Computed values

Formula & System & Theory & Remark & Switching barrier E$_{b}$ [meV per formula unit] \\
\hline
vacancy-compensated Er-doped Pca2₁ Hf$_{0.5}$Zr$_{0.5}$O$_{2}$, Er on 6.25% of cation sites and vacancies on 1.56% of O sites & stress-free, one quasi-random Hf15Zr15Er2O63 cell, lowest unconstrained path found for polarization reversal in 32 formula units & r2SCAN & not checked against measurements & 41.2 \\
vacancy-compensated Lu-doped Pca2₁ Hf$_{0.5}$Zr$_{0.5}$O$_{2}$, Lu on 12.5% of cation sites and vacancies on 3.12% of O sites & stress-free, one quasi-random Hf14Zr14Lu4O62 cell, uniform polarization reversal with the polar and spacer layers swapping roles & HSE06 on r2SCAN+rVV10 geometries & not checked against measurements & 38.4 \\